Simulation summary

Task: estimate the PET-OMat-S (machine-learned potential) result for NiRuGeSi [P2_1/m, monoclinic].
Answer: V/N 13.7 A^3/atom

Task: estimate the DFT-LDA result for Ir3La [R-3m, rhombohedral] (at 8 GPa).
Answer: V/N 17.3 A^3/atom

Task: estimate the DFT (PBE) result for ScGaO3 [R3c].
Answer: V/N 10.9 A^3/atom

Q: What does r2SCAN meta-GGA give for Bi2Na [Fd-3m, cubic]?
A: The V/N is 34.2 A^3/atom.